{"formula": "stannite-type Ag2ZnSnS4", "case": "Cu at the Ag position, 1 in 8", "xc": "DFT-r2SCAN", "unit-cell edge length a [angstrom]": 5.495, "c-axis length [angstrom]": 11.91, "average bond length at the dopant site (4 nearest neighbors) [angstrom]": 2.322, "volume change per atom [%]": -1.762}
{"formula": "RbMnI3", "sg": "P-1", "xc": "DFT-r2SCAN", "unit-cell edge length a [angstrom]": 7.586, "unit-cell edge length b [angstrom]": 7.872, "c-axis length [angstrom]": 8.689}